Simulation summary

formula & system & theory & remark & result \\
\hline
reaction Rh(EtCp)(cod)* + O* → Rh(cyclo[C(CHCH3)CHCHCHCH])(cod)* + OH* on Rh(111) & cod: 1,5-cyclooctadiene & harmonic transition-state theory on r²SCAN+rVV10//rev-vdW-DF2 & the same calculation in rev-vdW-DF2 missed its lab check on barriers; an adsorbate's ring lies on the surface, and has nearly left its metal; the barrier may be too low, as DFT didn't follow the whole path; the slab's lower magnetic state isn't used & log10 of the reverse rate coefficient in s⁻¹ per surface site at 300 °C, for unit coverages of the reacting species -10.3 \\
decomposition of adsorbed Co(CH$_2$CHCH$_2$)(CO) to adsorbed Co(CO) and adsorbed CH$_2$CHCH$_2$ on the Co(0001) surface & - & harmonic transition-state theory on optB88-vdW//rev-vdW-DF2 & the same calculation in rev-vdW-DF2 missed its lab check on barriers; a ligand is bound by another atom than usual; DFT didn't follow the whole path & log10 of the reverse rate coefficient in s⁻¹ per surface site at 300 °C, for unit coverages of the reacting species 8.8 \\
the reaction SiH2CH3* → SiHCH3* + H* on Ni/Si-terminated NiSi(010) (axes b < a < c) & - & harmonic transition-state theory on optB88-vdW//rev-vdW-DF2 & the same calculation in rev-vdW-DF2 missed its lab check on barriers; the path may not begin at the reactant's pose; no saddle, as the path falls straight to the products & log10 of the reverse rate coefficient in s⁻¹ per surface site at 300 °C, for unit coverages of the reacting species 7.3 \\
reaction Co(iPr-amd)2* → Co(iPr-amd)* + iPr-amd* on Co/Si-terminated CoSi(100) & iPr-amd: N,N'-diisopropylacetamidinate & harmonic transition-state theory on RPBE//rev-vdW-DF2 & close to its periodic image, so may depend on the cell's size; may be bound too weakly, as this method favours another spin; no saddle was found on the path & log10 of the reverse rate coefficient in s⁻¹ per surface site at 300 °C, for unit coverages of the reacting species -0.7; log₁₀ of the surface reaction probability per collision from the gas phase at 300 °C -8.2 \\